First-principles data

DD-PBE0 on HSE06 geometries gives Cu on Ge's site in rutile GeO2 [P42/mnm] (charge -2, spin 1/2, about C2h symmetry, nucleus: Cu with 6 O at 1.95 to 2.05 Å, part of the defect and with the most spin) (remark: transition-metal guests' couplings missed their lab check; much of the isotropic part may be the PAW potential's error; the orbital term is left out, and may be large) a Fermi contact contribution to the ⁶³Cu hyperfine coupling of -243 MHz.